DFT results

Crystal & Space group & Case & Method & Remark & Result \\
\hline
Hf4TaSe10 & P-3m1 & - & rVV10 & - & density of states within about 0.4 eV of the Fermi level 0.225 states/eV per atom \\
ordered In0.75Ga0.25Te0.75S0.25 & P1, no. 1 & - & LDA & - & density of states within about 0.4 eV of the Fermi level 0.400 states/eV per atom \\
HfWTi2O8 & Cmmm, no. 65 & neutral O vacancy (next to 2 Ti and 1 W), 24-atom cell & GGA-PBEsol & - & density of states within about 0.4 eV of the Fermi level 0.444 states/eV per atom \\
MgCu2 & P63/mmc, no. 194 & neutral Cu vacancy (site 1 of 2), 36-atom cell & r²SCAN+rVV10 & - & density of states within about 0.4 eV of the Fermi level 0.364 states/eV per atom \\
AgCu2O4 & C2/c, no. 15 & Zn dopant on a Cu site, 1 in 8 & HISS+SOC & - & density of states within about 0.4 eV of the Fermi level 0.225 states/eV per atom \\
MnIr4 & I4/m, no. 87 & - & GGA-PBEsol & not the ground state & density of states within about 0.4 eV of the Fermi level 0.999 states/eV per atom; spin polarisation near the Fermi level 10.52 %; shear modulus (Hill average) 209.5 GPa; Young's modulus (Hill average) 512.4 GPa; elastic constant C11 556.2 GPa; elastic constant C12 164.1 GPa \\
ordered HfTa0.25Nb0.75N2 & Pm, no. 6 & neutral Ta-on-Nb antisite defect (site 1 of 3), 32-atom cell & r²SCAN & - & density of states within about 0.4 eV of the Fermi level 0.247 states/eV per atom \\
LaPd & Pnma, no. 62 & Ag dopant on a Pd site, 1 in 16 & r²SCAN & - & density of states within about 0.4 eV of the Fermi level 0.730 states/eV per atom \\
Sr2RhPt3Si4 & P-4m2 & neutral Rh interstitial, 30-atom cell & AM05 & - & density of states within about 0.4 eV of the Fermi level 0.474 states/eV per atom \\
La6BiAs3Te2 & P-1 & - & GGA-PBEsol & - & density of states within about 0.4 eV of the Fermi level 0.389 states/eV per atom \\
ordered Hf0.5Zr1.5TiN2 & Cm, no. 8 & - & r²SCAN-L & - & density of states within about 0.4 eV of the Fermi level 0.438 states/eV per atom \\
Zr2Si & I4/mcm, no. 140 & Ni dopant on a Zr site, 1 in 16 & optB88-vdW & - & density of states within about 0.4 eV of the Fermi level 0.703 states/eV per atom \\
Ti2ZnN & P63/mmc, no. 194 & Pd dopant on a Zn site, 1 in 8 & r²SCAN & - & density of states within about 0.4 eV of the Fermi level 0.530 states/eV per atom \\
PtZn4Co4 & Cm, no. 8 & - & LDA & - & density of states within about 0.4 eV of the Fermi level 1.058 states/eV per atom; spin polarisation near the Fermi level -62.85 %; largest spin moment on one atom 1.330 μB \\
Mg5RhCu4 & P4/mmm & neutral Mg vacancy (site 3 of 3), 40-atom cell & vdW-DF2 & - & density of states within about 0.4 eV of the Fermi level 0.341 states/eV per atom \\
TiTaCo2Al4 & Pmm2, no. 25 & - & GGA-PBEsol & - & density of states within about 0.4 eV of the Fermi level 0.534 states/eV per atom \\
Ba2CuO3 & Immm, no. 71 & Br dopant on an O site (next to 2 Cu), 1 in 15 & vdW-DF & - & density of states within about 0.4 eV of the Fermi level 0.111 states/eV per atom \\
SnGe3 & R-3m & Al substituting for Ge (site 3 of 3), 16.7% Al & HSE03 & - & density of states within about 0.4 eV of the Fermi level 0.184 states/eV per atom \\
YFeIn5 & P4/mmm, no. 123 & neutral B interstitial, 28-atom cell & HSE & - & density of states within about 0.4 eV of the Fermi level 0.307 states/eV per atom; net spin moment of the cell 0.024 μB; largest spin moment on one atom 2.961 μB \\
Mn & Fm-3m & Cr substituting for Mn, 1 in 27 & HSE & - & density of states within about 0.4 eV of the Fermi level 0.681 states/eV per atom \\
FePd8CuNi & Cm, no. 8 & - & N12 & - & density of states within about 0.4 eV of the Fermi level 1.206 states/eV per atom; spin polarisation near the Fermi level -34.16 %; largest spin moment on one atom 3.146 μB \\
VCoNi3Si7 & Amm2, no. 38 & Sb dopant on a Si site (site 3 of 5), 1 in 14 & HSE & - & density of states within about 0.4 eV of the Fermi level 0.291 states/eV per atom \\
Ti4VAl2C3 & R3m, no. 160 & - & r²SCAN+D3(BJ) & - & density of states within about 0.4 eV of the Fermi level 0.389 states/eV per atom \\
TiNi3Si4 & Pm, no. 6 & - & AM05 & - & density of states within about 0.4 eV of the Fermi level 0.547 states/eV per atom \\
P-Ti3AlC & - & - & HSE & - & density of states within about 0.4 eV of the Fermi level 0.458 states/eV per atom \\
Ti3Te2 & I4/mmm, no. 139 & neutral Te vacancy, 45-atom cell & r²SCAN+D3(BJ) & - & density of states within about 0.4 eV of the Fermi level 0.819 states/eV per atom \\
Ti3Hf2C2N3 & R-3m, no. 166 & - & GGA-PBEsol & - & density of states within about 0.4 eV of the Fermi level 0.313 states/eV per atom \\
MgPd7Te2 & I4/mmm, no. 139 & neutral Pd interstitial, 30-atom cell & optB88-vdW & - & density of states within about 0.4 eV of the Fermi level 0.490 states/eV per atom \\
ordered Sc2Hf0.5Ti0.5NbGe2 & I-42m, no. 121 & - & optB88-vdW & - & density of states within about 0.4 eV of the Fermi level 0.762 states/eV per atom \\
Nb2C & P-3m1, no. 164 & Mg dopant on a Nb site, 1 in 18 & HSE & - & density of states within about 0.4 eV of the Fermi level 0.295 states/eV per atom \\
Zr3Pt4Si4 & C2/m, no. 12 & - & SOGGA & - & density of states within about 0.4 eV of the Fermi level 0.347 states/eV per atom \\
La3Y3ScSe8 & R-3m, no. 166 & - & AM05 & - & density of states within about 0.4 eV of the Fermi level 0.518 states/eV per atom \\